Simulation summary

F on O's site in amorphous InGaZnO4 (cooled at 3 K/ps), at an O site originally bonded to Ga at 1.84 Å, Ga at 1.86 Å, In at 2.20 Å; HSE06 (remark: a learned potential made the glass; not checked against measurements; one site in one model); Fermi level, counted upwards from the conduction band minimum, at which the ion takes two electrons and parts into a neutral O vacancy and a distant ion (charge +1): 0.46 eV